{"compound": "ZnInGaO4", "space_group": "R3m", "system": "Ir on Ga's site", "method": "HSE06 hybrid DFT", "ZPL for capture of a valence-band hole (initial charge state 0) [eV]": 1.80, "Franck–Condon shift for hole capture at charge 0 [eV]": 0.77, "⟨ħω⟩ (h⁺ capture, initial q = 0) [meV]": 71, "lower-bound Huang-Rhys factor for capture of a hole by the defect with charge 0": 10.8, "classical barrier ΔE_b for non-radiative hole capture in the 0 charge state [eV]": 0.35, "emission maximum assuming radiative hole capture by a center of charge 0 [eV]": 1.04}
{"compound": "monoclinic ZrO2", "space_group": "P21/c", "system": "Re on Zr's site, net spin 1 μB at charge -4 and 0 μB at charge -5", "method": "HSE06 hybrid DFT", "remark": "one charge is never the lowest (negative U)", "charge-state transition level (5-/4-) referenced to the VBM [eV]": 4.82, "charge-state transition level (5-/4-) under the CBM [eV]": 0.47}
{"compound": "a-HfO2 with a surface OH coverage of 6.7 per nm²", "system": "reaction [C2H5O]* + HfCl4 → Cl* + [C2H5O]HfCl3 at a full inhibitor layer of ethanol (bound by EtOH + OH* → C2H5O* + H2O; 5.9 per nm²), lateral cell area 1.19 nm², under 10 Pa of gas", "method": "transition-state theory on r2SCAN+rVV10", "remark": "not checked against measurements; from a constrained structure, not a true saddle; in the adsorbed product the ligand only bridges to the surface; one patch of a glass that a learned potential made; the top may be a constrained point on the way into the layer; with estimated vibrations", "log10(r_net / s⁻¹) per site at 150 °C, competing reactions neglected": -0.8, "log10(r_net / s⁻¹) per site at 250 °C, competing reactions neglected": -0.8, "log10(r_net / s⁻¹) per site at 350 °C, competing reactions neglected": -0.7}
{"compound": "pristine copper (111) substrate", "system": "Mg atom (in C5H5Mg; bonded to 5 C, and to 3 Cu of the surface) of reacted MgCp2 (split into C5H5Mg (on Cu) and C5H5 (on Cu)), at a coverage of 1.14/nm²", "method": "r2SCAN ΔSCF on r2SCAN+rVV10 geometries", "remark": "its lab check passed, but had no case like this; its calibration, in a metal, may not carry over; other products may be lower", "binding energy E_b of the magnesium 2p3/2 level with respect to the Fermi energy after calibration to one experimental line [eV]": 49.93}
{"compound": "vitreous HfSiO4", "system": "reaction Si-O + H2O → Si-OH + H-O of one molecule with one Si-O bond, site selected as typical, Si–O distance 1.62 Å, first shell of 4 O for the attacked Si and 2 Si for the leaving O, Si–O–Si = 140°", "method": "PBE0-D3(BJ) on r2SCAN+rVV10 geometries", "remark": "not checked against measurements; a learned potential made the glass; other bonds change too; the search is unsure in glasses with a metal", "energy of the pre-reaction complex relative to the gas-phase molecule and the bare glass [eV]": -1.15}
{"compound": "hydrolytic cleavage of the Ge-Ge bond of GeH2(GeH3)-GeH3 in liquid water (cluster model for Ge)", "system": "in neat water with 3 additional explicit waters, direct route without adduct formation", "method": "ωB97M-V/C-PCM//B3LYP-D4", "remark": "this method missed its lab check; in ωB97M-V/SMD it lies below a neighboring minimum, so is no barrier from that side", "relative free energy of the second transition structure (H transfer) at 25 °C, with the sum of the isolated reactants set to zero [kJ/mol]": 165.0}
{"compound": "dissociative electron attachment to gas-phase AlOF2 yielding F⁻ and AlOF", "method": "PBE0-D3(BJ)//ωB97X-D3(BJ)", "remark": "not checked against measurements", "thermochemical threshold at 0 K [eV]": 1.73}
{"compound": "amorphous indium zinc oxide with an atomic In:Zn ratio of 1:3", "system": "O atom (bonded to 1 In and 2 Zn; to 2 In and 2 Zn without the defect; 1.74 Å from the defect) at an O vacancy (charge +2; the missing O was bonded to 1 In and 3 Zn; nearest metals Zn at 1.7 Å, In at 2.0 Å, Zn at 2.6 Å, Zn at 3.1 Å and Zn at 3.2 Å)", "method": "LAK on r2SCAN geometries", "remark": "such values missed their lab check; a learned potential made the glass", "NQCC C_Q for ¹⁷O [MHz]": 4.52}
{"compound": "Ru + Lu system (two neutral atoms in free space)", "system": "lowest state identified, atoms colliding head-on, vs. initial relative kinetic energy", "method": "scalar-relativistic LDA", "remark": "not checked against measurements", "apsis of the collision at 1 eV [Å]": 1.626, "apsis of the collision at 3 eV [Å]": 1.583, "apsis of the collision at 10 eV [Å]": 1.487, "apsis of the collision at 30 eV [Å]": 1.340, "apsis of the collision at 100 eV [Å]": 1.131, "apsis of the collision at 300 eV [Å]": 0.925}
{"compound": "aqueous conversion of [Ta(C3H7NO2)(OH)5] (octahedral, singlet, ligand bound by 1 carboxyl O, protonated at amine N) to [Ta(C3H6NO2)(OH)4] (octahedral, singlet, ligand bound by 1 amine N and 1 carboxyl O)", "system": "balanced by liquid water; ligand, in any protonation state: β-alaninate", "method": "ωB97M-V/SMD//B3LYP-D4 with no outer waters", "remark": "not checked against measurements", "Gibbs energy change under standard-state conditions at 25 °C [kJ/mol]": -9.6}
{"compound": "Si", "system": "Ga-Ga pair (Ga_Si–Ga_Si), charge -1, spin 1/2, about D3d symmetry, nucleus: Ga with 3 Si at 2.38 Å and 1 Ga at 2.59 Å, part of the defect and with the most spin, mean of 2 alike", "method": "DD-PBE0 on HSE06 geometries", "remark": "the isotropic part lacks core polarization", "⁶⁹Ga isotropic hyperfine coupling [MHz]": 38.6, "axial hyperfine coupling constant b of ⁶⁹Ga (with A∥ = a + 2b) [MHz]": 72.9}
{"compound": "amorphous 5:1:3 indium-gallium-zinc oxide", "system": "O atom (bonded to 3 In and 1 Zn; 2.40 Å from the defect) at an O vacancy (charge +2; the missing O was bonded to 3 In; nearest metals In at 2.3 Å, In at 2.6 Å, In at 2.6 Å, Zn at 2.9 Å and In at 2.9 Å)", "method": "LAK on r2SCAN geometries", "remark": "such values missed their lab check; a learned potential made the glass", "NQCC C_Q for ¹⁷O [MHz]": 1.90}
{"compound": "Ru", "space_group": "P63/mmc", "system": "Mn on Ru's site at the top of the slip by 1/3[-12-10] on (10-10)", "method": "PBEsol on r2SCAN geometries", "remark": "not checked against measurements; this method finds another magnetic state", "segregation energy at the site closest to the fault plane (negative = bound) [eV]": 0.005, "E_seg at the most stable site near the fault, negative for binding [eV]": -0.124}
{"compound": "electron-impact ion-pair formation from gas-phase GeHCl giving GeH⁺ and Cl⁻", "method": "PBE0-D3(BJ)//ωB97X-D3(BJ)", "remark": "not checked against measurements", "thermochemical threshold at 0 K [eV]": 8.36}
{"compound": "(OH + H)/GaAs(110) (one Ga-OH bond per top Ga, one As-H bond per top As)", "system": "surface O atom (bonded to Ga, and to Hf of the adsorbate; level with the adsorbate-free surface's top heavy atom) beside the adsorbed product of the step O-H* + HfCl4 → O-HfCl3* + HCl, at a coverage of 0.74/nm²", "method": "r2SCAN+rVV10", "remark": "the surface is metastable, as it has a lower form; the product may have lower forms", "oxygen–gallium bond length [Å]": 1.82, "O(surface)-Hf(adsorbate) bond distance [Å]": 1.89}
{"compound": "the aqueous equilibrium [Sb(OH)2(H2O)2]⁺ ⇌ [Sb(OH)3] + H2O + H⁺", "method": "ωB97M-V/SMD//B3LYP-D4 with 12 explicit outer waters plus a DLPNO-CCSD(T) correction found without them", "remark": "the same calculation in ωB97M-V/SMD missed its lab check; the method's mean absolute error on like measurements is 1.9 log units", "pKa (25 °C)": 0.5}
{"compound": "gas-phase ion-pair formation e⁻ + SnMe3(iPr) → SnMe2(iPr)⁺ + CH3⁻ + e⁻", "method": "ωB97M-V//ωB97X-D3(BJ)", "remark": "not checked against measurements", "thermochemical threshold at 0 K [eV]": 9.13}
{"compound": "gas-phase ion-pair formation e⁻ + MoOCl(OEt) → MoCl(OEt)⁺ + O⁻ + e⁻", "method": "r2SCAN-D4//ωB97X-D3(BJ)", "remark": "not checked against measurements", "thermochemical threshold at 0 K [eV]": 12.54}
{"compound": "zinc-blende InAs", "space_group": "F-43m", "system": "Er on In's site, neutral, 1e20 defects/cm³", "method": "PBEsol (partly with r2SCAN force constants) + T-matrix and Boltzmann transport", "remark": "the same calculation in r2SCAN missed its lab check; the host's gap nearly or wholly closes in this functional", "mean phonon scattering rate at 0.5 THz due solely to defect-induced IFC changes [ns⁻¹]": 0.37, "mean phonon scattering rate at 1 THz due solely to defect-induced IFC changes [ns⁻¹]": 21, "mean phonon scattering rate at 1.5 THz due solely to defect-induced IFC changes [ns⁻¹]": 45, "mean phonon scattering rate at 2 THz due solely to defect-induced IFC changes [ns⁻¹]": 23}
{"compound": "InMe3 adsorbed on bare θ-TaN(0001), ending in Ta", "system": "molecularly adsorbed at 1.12 per nm²", "method": "r2SCAN+rVV10", "remark": "this method missed its lab check; the surface is metastable, as it has a lower form; at best metastable, as a reacted form is lower in r2SCAN+rVV10", "adsorption energy, defined as E(adsorbate/surface) − E(surface) − E(free adsorbate) [eV]": -0.59}
{"compound": "Zn/Hf co-substituted wurtzite GaN with cation-site fractions of 25% Zn and 25% Hf", "system": "zero stress, one Ga24Zn12Hf12N48 special quasirandom structure (SQS)", "method": "r2SCAN+rVV10", "ECN of Ga": 3.9, "mean bond length of gallium atoms [Å]": 1.953, "ECN of Zn": 3.9, "mean bond length of zinc atoms [Å]": 2.036, "ECN of Hf": 3.9, "mean bond length of hafnium atoms [Å]": 2.048}
{"compound": "CH3CHCHC(CH3)O adsorbed on the Co/Si termination of CoSi(100)", "method": "RPBE//rev-vdW-DF2", "remark": "the same calculation in rev-vdW-DF2 missed its lab check", "energy of adsorption (negative = exothermic) [eV]": -0.68, "formation energy w.r.t. CH4(g) + H2O(g) + H2(g) [eV]": 5.28}
{"compound": "wurtzite Al0.67Sc0.33N alloyed with B at 16.7% of the cation sites", "system": "Al24Sc16B8N48 SQS (one configuration), (0001) film strained biaxially by +2%, homogeneous +P to -P or reverse switching through the layered hexagonal structure", "method": "DFT (PBEsol)", "remark": "not checked against measurements", "ferroelectric switching energy barrier [meV per formula unit]": 187.2, "ΔE(reversed − initial), same dopant site occupancy [meV per formula unit]": 42.7}
{"compound": "Co(Me-AMD)2/SiH4 thermal ALD process for CoSi2 on Si-terminated CoSi2(111)", "system": "doses: 10 Pa for 2 s then 100 Pa for 10 s, with 5 s purges, Me-amd: N,N'-dimethylacetamidinate", "method": "a mean-field microkinetic model on RPBE//rev-vdW-DF2 (worse than guessing on published processes)", "remark": "this model missed its lab check; growth from the precursor alone may be false; the precursor already loosens a ligand as it lands; the model has no sink for the precursor's carbon, so any that stays limits growth; self-limited growth, with solid C favoured", "net Co deposition per ALD cycle at 300 °C [atoms/nm²]": 14, "net Si deposition per ALD cycle at 300 °C [atoms/nm²]": 24}
{"compound": "amorphous Ga-Zn oxide (Ga:Zn = 1:2)", "system": "Zn atom (neighbours O at 1.88, 1.89 and 1.93 Å; nearest metal Ga at 2.91 Å; 2.44 Å from the defect) at interstitial H (charge +1; as a hydroxyl; nearest metals Ga at 2.4 Å, Zn at 2.4 Å, Zn at 2.4 Å, Zn at 2.7 Å and Zn at 2.9 Å)", "method": "r2SCAN meta-GGA", "remark": "such values missed their lab check; a learned potential made the glass; includes a lasting rearrangement of the glass", "⁶⁷Zn NQCC (C_Q) [MHz]": 50.1, "asymmetry parameter of the nuclear quadrupole interaction": 0.37}
{"compound": "ordered Hf0.5Zr0.5O2", "space_group": "Pc, monoclinic", "system": "O self-interstitial (O_i), polar orthorhombic phase, Hf and Zr in alternate (001) planes, charge -1, spin 1/2, about C1 symmetry, nucleus: Hf with 7 O at 2.06 to 2.22 Å, 2.07 Å from the atom with the most spin", "method": "HSE06 hybrid DFT", "remark": "this charge is never the stable one; the isotropic part lacks core polarization", "smallest-magnitude principal value of the ¹⁷⁷Hf hyperfine tensor [MHz]": -11.0, "principal component of A(¹⁷⁷Hf) with the second-largest magnitude [MHz]": -11.1, "¹⁷⁷Hf principal hyperfine coupling constant (largest in magnitude) [MHz]": -12.4}
{"compound": "the gas-phase reaction [LaMe3]2 → 2 LaMe3", "method": "a collision-limit estimate on ωB97M-V//PBE0-D3(BJ)", "remark": "not checked against measurements", "maximum possible log10 k∞ at 200 °C, k∞ in s⁻¹": -6.0, "maximum possible log10 k∞ at 300 °C, k∞ in s⁻¹": -1.7, "maximum possible log10 k∞ at 400 °C, k∞ in s⁻¹": 1.4}
{"compound": "alpha-quartz SiO2", "system": "N-B pair (N_O–B_Si), charge state +1, total spin 1/2, approximate point group C1", "method": "HSE06 hybrid DFT", "total spin population on the B atoms [electrons]": -0.01, "total spin population on the N atoms [electrons]": 0.66, "total spin population on the O atoms [electrons]": 0.33, "total spin population on the Si atoms [electrons]": 0.01}
{"compound": "the gas-phase dissociative ionization e⁻ + BClI2 → BClI⁺ + I + 2 e⁻", "method": "ωB97M-V//ωB97X-D3(BJ)", "remark": "not checked against measurements", "thermochemical threshold at 0 K [eV]": 10.29}
{"compound": "H-decorated Al_In defect in the near-interface region of a-Al2O3 on bixbyite In2O3(001)", "system": "6.6 Å inside the bixbyite In2O3 layer, measured from interface 1", "method": "HISS", "remark": "one site in one model; not checked against measurements", "passivation energy (negative if exothermic) referenced to molecular H2, for E_F at mid-gap in bixbyite In2O3 [eV]": -1.86}
{"compound": "aqueous-phase Si–H scission of Si(OH)2F-H by the OH⁻ ion", "system": "extra explicit waters: 3, etchant: 1 M, mechanism: associative", "method": "DLPNO-CCSD(T)/CBS//B3LYP-D4 plus ωB97M-V/SMD solvation", "remark": "this method missed its lab check; in ωB97M-V/SMD it lies below a neighboring minimum, so is no barrier from that side", "G(TS3, H transfer) − G(isolated reactants) at 25 °C [kJ/mol]": 6.0}
{"compound": "dissociative electron attachment to gas-phase CH2ClBr yielding Cl⁻ and CH2Br", "method": "ωB97M-V//ωB97X-D3(BJ)", "remark": "not checked against measurements", "thermochemical threshold at 0 K [eV]": -0.19}